DFT results

Crystal & Symmetry & System & Method & Remark & Result \\
\hline
VBr2I & Cmcm & Se substituting for Br, 1 in 16 & r²SCAN+D3(BJ) & doubtful: the cells may differ in a second way, such as a distortion that only some of them made, so their differences needn't come from the stated change & electronic density of states near the Fermi level (within about 0.4 eV) 0.337 states/eV per atom; near-E_F spin polarization 98.30 % \\
W2Ru5Co & Amm2 & neutral O interstitial, 32-atom cell & DFT-r2SCAN & - & electronic density of states near the Fermi level (within about 0.4 eV) 0.800 states/eV per atom \\
Zr2BTe & P6_3/mmc & - & rev-vdW-DF2 & - & electronic density of states near the Fermi level (within about 0.4 eV) 0.454 states/eV per atom \\
Sc2Pt3Al & R-3m & neutral Sc(Al) defect, 24-atom supercell & DFT-HSE06 & - & electronic density of states near the Fermi level (within about 0.4 eV) 0.399 states/eV per atom \\
Mg5Pt6Al & Immm & - & DFT-HSE06 & - & electronic density of states near the Fermi level (within about 0.4 eV) 0.187 states/eV per atom \\
YMnAl3 & Pm-3m & - & DFT-HSE06 & - & electronic density of states near the Fermi level (within about 0.4 eV) 0.254 states/eV per atom \\
Sn3Ge3Si & P1 & - & DFT-HSE06 & - & electronic density of states near the Fermi level (within about 0.4 eV) 0.051 states/eV per atom \\
Sc3Zr3MnSb2 & P-62m & neutral Mn(Zr) defect, 27-atom supercell & DFT-PBEsol & doubtful: it relaxed to a cell whose proportions differ from the given one's by over 8% & electronic density of states near the Fermi level (within about 0.4 eV) 1.065 states/eV per atom; near-E_F spin polarization -2.57 %; net spin magnetization integrated over the cell 3.322 μ_B; maximum site-projected spin moment 3.057 μ_B \\
fcc PuH2 & - & W(Pu) defect, 1-in-8 replacement & DFT-r2SCAN & not the ground state & electronic density of states near the Fermi level (within about 0.4 eV) 0.880 states/eV per atom; near-E_F spin polarization 80.20 %; net spin magnetization integrated over the cell 39.56 μ_B; maximum site-projected spin moment 5.396 μ_B \\
Sn8Ge7Si & P1 & Al(Ge) defect (site 6 of 7), 1-in-14 replacement & DFT-HSE06 & - & electronic density of states near the Fermi level (within about 0.4 eV) 0.120 states/eV per atom \\
ZrIrAs & P31m & Ge(As) defect (next to 3 Ir and 6 Zr), 1-in-9 replacement & DFT-r2SCAN & doubtful: the average over energy may be far from the value at the Fermi level itself, and can even change the other way & electronic density of states near the Fermi level (within about 0.4 eV) 0.562 states/eV per atom \\
Sr4Cu4BiSb3 & Imm2 & - & DFT-PBEsol & - & electronic density of states near the Fermi level (within about 0.4 eV) 0.260 states/eV per atom; modulus of rigidity (Hill average) 34.82 GPa; VRH Young's modulus 85.52 GPa; maximum zone-centre phonon frequency ω_max of the modelled cell 199.6 cm^-1; ΔE_mix vs. P63/mmc SrCuBi and P63/mmc SrCuSb 1.715 meV per atom; Hill-averaged Poisson ratio 0.228 \\